Simulation summary

crystal, symmetry, system, method, result
Ba2MgIn3, "Cm, monoclinic", at 1.5 GPa, r2SCAN meta-GGA, density of states N(E) averaged over approximately E_F ± 0.2 eV 0.486 states/eV per atom
MnOsAl, "P4/nmm, tetragonal", uniaxial strain ε = -1% along [100], HSE06 hybrid DFT, computed bandgap energy 0.0 eV
KCl2, "I4/mmm, tetragonal", -, r2SCAN+D4, "lowest optical phonon frequency at Γ (imaginary shown as negative) 36.73 1/cm; average high-frequency dielectric constant 2.950; n_avg (long-wavelength limit, mean over directions) 1.718; birefringence Δn (n_e − n_o) 0.691"
HfPtCu4, "F-43m, cubic", -, WC, density of states N(E) averaged over approximately E_F ± 0.2 eV 0.436 states/eV per atom
PbClI, P3m1, on the lattice of CaClI, HSE06+BSE, real part of the complex refractive index at 589 nm with excitonic effects 2.724
GaAl5N6, P31m, -, HSE06 hybrid DFT, computed bandgap energy 5.2 eV
ZrMoN, "P4/nmm, tetragonal", -, DFT (PBEsol), density of states N(E) averaged over approximately E_F ± 0.2 eV 0.424 states/eV per atom
YTiB4, "Pmmm, orthorhombic", superlattice with 1/1 periodicity, DFT (PBEsol), v_L (polycrystal) 9.618 km s⁻¹; polycrystalline transverse sound velocity 6.154 km s⁻¹; elastic Debye temperature θ_D 931.0 K